DFT results

| compound | space group | theory | result |
|---|---|---|---|
| O8 Pt5 | F4̄3m | DFT-r2SCAN | mass per unit volume 10.49 g/cm3; mean nearest-neighbor separation 2.067 Å; a 8.872 Å; mean first-shell distance at the Pt site 2.080 Å |
| Rh1 Ta1 | R3̄m | DFT-r2SCAN | mass per unit volume 14.87 g/cm3; mean nearest-neighbor separation 2.778 Å; a 2.862 Å; lattice constant c 13.40 Å; minimum Rh–neighbor distance d_min 2.778 Å |
| ordered RuIn₀.₂Al₀.₈ | P4/mmm | DFT-r2SCAN | mass per unit volume 8.694 g/cm3; mean nearest-neighbor separation 2.607 Å; a 3.016 Å; lattice constant c 15.29 Å; mean first-shell distance at the Ru site 2.701 Å |
| Sc4GaN5 | I-4m2 | DFT-r2SCAN | mass per unit volume 3.815 g/cm3; mean nearest-neighbor separation 2.073 Å; a 3.399 Å; lattice constant c 24.08 Å; Sc-site bond length averaged over the 4 nearest neighbours 2.104 Å |
| Fe1 N1 Ti1 | P4/nmm | DFT-r2SCAN | mass per unit volume 6.193 g/cm3; a 2.990 Å; lattice constant c 7.061 Å |
| Cu1 Pt4 U1 | F4̄3m | DFT-PBEsol | mass per unit volume 17.92 g/cm3; mean nearest-neighbor separation 2.748 Å; a 7.375 Å; Cu-site bond length averaged over the 16 nearest neighbours 3.090 Å |
| Mg3YLu2Rh2Au | Amm2 | DFT-r2SCAN | mass per unit volume 8.212 g/cm3; mean nearest-neighbor separation 2.805 Å; a 3.998 Å; b lattice parameter 12.69 Å; lattice constant c 7.290 Å; Rh-site bond length averaged over the 9 nearest neighbours 2.906 Å |
| ScNiCuAl | P-3m1 | DFT-r2SCAN | mass per unit volume 5.440 g/cm3; mean nearest-neighbor separation 2.501 Å; a 4.126 Å; lattice constant c 8.039 Å; Sc-site bond length averaged over the 14 nearest neighbours 2.891 Å |